{"formula": "La3AgSiS7", "sg": "P6_3", "xc": "r2SCAN meta-GGA", "B/G": 1.96, "longitudinal speed of sound [km s⁻¹]": 4.90, "transverse acoustic velocity [km s⁻¹]": 2.70, "Debye-averaged speed of sound [km s⁻¹]": 3.01, "Debye temperature [K]": 315, "minimum lattice thermal conductivity κ_min [W/(m·K)]": 0.71}
{"formula": "Y2Ni3RuGe4", "sg": "P-4m2", "xc": "r2SCAN meta-GGA", "remark": "metallic, and in good metals electrons carry most of the heat", "B/G": 2.03, "longitudinal speed of sound [km s⁻¹]": 5.52, "transverse acoustic velocity [km s⁻¹]": 3.01, "Debye-averaged speed of sound [km s⁻¹]": 3.36, "Debye temperature [K]": 396, "minimum lattice thermal conductivity κ_min [W/(m·K)]": 1.0}
{"formula": "AgScSe2", "sg": "R3m", "xc": "r2SCAN meta-GGA", "B/G": 3.42, "longitudinal speed of sound [km s⁻¹]": 4.01, "transverse acoustic velocity [km s⁻¹]": 1.84, "Debye-averaged speed of sound [km s⁻¹]": 2.07, "Debye temperature [K]": 215, "minimum lattice thermal conductivity κ_min [W/(m·K)]": 0.52}
{"formula": "La3IrS2", "sg": "Immm", "xc": "r²SCAN+rVV10", "remark": "metallic, and in good metals electrons carry most of the heat", "B/G": 2.34, "longitudinal speed of sound [km s⁻¹]": 4.15, "transverse acoustic velocity [km s⁻¹]": 2.17, "Debye-averaged speed of sound [km s⁻¹]": 2.42, "Debye temperature [K]": 243, "minimum lattice thermal conductivity κ_min [W/(m·K)]": 0.54}